PbGeSe4 (Cmmm) / SevenNet-0 (machine-learned potential) / lowest optical phonon at the zone centre (negative if imaginary) -54.86 cm⁻¹
NaO (Immm), -1.2% equibiaxial strain in (010) / PBE / lowest optical phonon at the zone centre (negative if imaginary) 192.1 cm⁻¹ / mean electronic relative permittivity 2.385 / long-wavelength refractive index (mean over directions) 1.544
α-BeBr2, ε_[001] = +1.5%, uniaxial / PBE+D3(BJ) / lowest optical phonon at the zone centre (negative if imaginary) 50.70 cm⁻¹ / mean electronic relative permittivity 3.106 / long-wavelength refractive index (mean over directions) 1.762
Tl2PdCl4 (P4/mmm) / PBEsol / lowest optical phonon at the zone centre (negative if imaginary) 34.37 cm⁻¹
Sn2TeS (P4/mmm) / LDA / lowest optical phonon at the zone centre (negative if imaginary) -103.9 cm⁻¹
K5Cl4I (R-3m) / PBEsol / lowest optical phonon at the zone centre (negative if imaginary) 38.62 cm⁻¹ / mean electronic relative permittivity 2.537 / long-wavelength refractive index (mean over directions) 1.593 / birefringence (extraordinary less ordinary index) -0.015
SnS, nanosheet / PET-OMat-S (machine-learned potential) / lowest optical phonon at the zone centre (negative if imaginary) 53.46 cm⁻¹
WS2, nanosheet, in-plane strain: +0.75%, biaxial / PET-MAD-S 1.6 (machine-learned potential) / lowest optical phonon at the zone centre (negative if imaginary) 258.4 cm⁻¹